Computed values

formula & space group & system & theory & remark & result \\
\hline
InGa2TeSSe & Cm & - & rev-vdW-DF2 & - & formation energy from the elements -0.5 eV/atom \\
Rb$_{3}$KAg$_{2}$Sb$_{2}$ & Pm, no. 6 & point defect Sr$_{K}$, 1 of 4 replaced & DFT (PBEsol) & doubtful & substitutional energy 0.1 eV \\
Ba$_{2}$GaSnAs & P$\bar{1}$, no. 2 & - & HSE06 hybrid DFT & - & calculated largest gap near E$_{F}$ 0.261 eV; calculated energy of the lowest unoccupied state relative to the highest occupied state 0.261 eV \\
BaMgO2 & P4/nmm & (100) surface, 7.8 Å film & r²SCAN+D4 & - & surface formation energy 1.0 J/m^2 \\
La2Sc3 & R-3m & - & r2SCAN meta-GGA & - & cell parameter a 3.480 Å; length of lattice vector c 41.37 Å \\
Cd$_{2}$HgS$_{2}$Te & Imm2, no. 44 & (010) face, 12.9 Å thick film & MGGAC & - & IP 5.5 eV \\
HfZr3Co4Ni4In4 & P-43m & - & BEEF-vdW & doubtful & formation energy from the elements -0.3 eV/atom \\
SrCaS2O8 & P-3m1 & - & HSE06 hybrid DFT & - & calculated largest gap near E$_{F}$ 7.138 eV; calculated energy of the lowest unoccupied state relative to the highest occupied state 7.138 eV \\
Mg$_{2}$SnGeN$_{4}$ & Pc, no. 7 & - & PET-OMAD-S (machine-learned potential) & - & formation energy from the elements -0.6 eV/atom \\
Zr2Fe8SiGe3 & Amm2 & - & MACE-MPA-0 (machine-learned potential) & - & compression modulus 161 GPa \\
Ta3In & P4/mmm & (110) surface, 12.1 Å film & SG4 & - & vacuum work function 4.7 eV \\
ilmenite NiTiO$_{3}$ & R$\bar{3}$, no. 148 & (11$\bar{2}$0) face, 10.0 Å thick film & r2SCAN meta-GGA & not the ground state & IP 6.5 eV \\
Sr$_{2}$VN$_{3}$ & C2/c, no. 15 & (001) face, 6.1 Å thick film & HSE06 hybrid DFT & - & calculated electronic band gap 2.7 eV \\
GdSF & P4/nmm, no. 129 & neutral point defect V$_{F}$, cell size N$_{atoms}$ = 24 & HSE06 hybrid DFT & doubtful & highest spin magnetic moment among all atomic sites 6.866 μ_B \\
LaPd$_{6}$Si$_{4}$ & P$\bar{6}$m2, no. 187 & point defect Sn$_{Si}$ (9-fold site), 1 of 12 replaced & r2SCAN meta-GGA & - & near-Fermi-level density of states (DOS, window half-width ≈ 0.4 eV) 0.424 states/eV per atom \\
Cu4TiTe4 & I-42m & neutral Ti vacancy, 36-atom cell, from the pure elements & r²SCAN+D3(BJ) & - & energy of formation 3.2 eV \\